Calculations on the point defect Nb_Ta in cubic AlTa3 (Pm-3n) (1 in 24) with SCAN+rVV10 (remark: doubtful: it includes the strain energy of another functional's geometry) yield a substitution energy of -0.10 eV.